LiZn2AlSe4 (space group I-42m)
functional: G₀W₀@r²SCAN (with r²SCAN's spin-orbit coupling added)
theoretical lowest direct G₀W₀ quasiparticle gap including SOC: 3.55 eV
lowest direct bandgap relative to the fundamental bandgap (one-shot GW with spin-orbit interaction): 0.00 eV

Tl2HfO3 (space group P21/m)
functional: G₀W₀@r²SCAN (with r²SCAN's spin-orbit coupling added)
theoretical lowest direct G₀W₀ quasiparticle gap including SOC: 2.76 eV
lowest direct bandgap relative to the fundamental bandgap (one-shot GW with spin-orbit interaction): 0.36 eV

ordered Mg0.5Cd0.5SnAs2 (space group I-4)
functional: G₀W₀@r²SCAN (with r²SCAN's spin-orbit coupling added)
theoretical lowest direct G₀W₀ quasiparticle gap including SOC: 0.82 eV
lowest direct bandgap relative to the fundamental bandgap (one-shot GW with spin-orbit interaction): 0.00 eV

rubidium tetraperoxomolybdate(VI) (space group P21/c)
functional: G₀W₀@r²SCAN (with r²SCAN's spin-orbit coupling added)
theoretical lowest direct G₀W₀ quasiparticle gap including SOC: 4.58 eV
lowest direct bandgap relative to the fundamental bandgap (one-shot GW with spin-orbit interaction): 0.07 eV

TaNbO4 (space group I41/a)
functional: G₀W₀@r²SCAN (with r²SCAN's spin-orbit coupling added)
theoretical lowest direct G₀W₀ quasiparticle gap including SOC: 1.32 eV
lowest direct bandgap relative to the fundamental bandgap (one-shot GW with spin-orbit interaction): 0.17 eV

Zn3SeS2 (space group Cc)
functional: G₀W₀@r²SCAN (with r²SCAN's spin-orbit coupling added)
theoretical lowest direct G₀W₀ quasiparticle gap including SOC: 3.26 eV
lowest direct bandgap relative to the fundamental bandgap (one-shot GW with spin-orbit interaction): 0.00 eV

ordered Mg0.25Cd0.75Se (space group P-43m)
functional: G₀W₀@r²SCAN (with r²SCAN's spin-orbit coupling added)
theoretical lowest direct G₀W₀ quasiparticle gap including SOC: 2.26 eV
lowest direct bandgap relative to the fundamental bandgap (one-shot GW with spin-orbit interaction): 0.00 eV

beta-lead monoxide
functional: G₀W₀@r²SCAN (with r²SCAN's spin-orbit coupling added)
theoretical lowest direct G₀W₀ quasiparticle gap including SOC: 3.42 eV
lowest direct bandgap relative to the fundamental bandgap (one-shot GW with spin-orbit interaction): 0.33 eV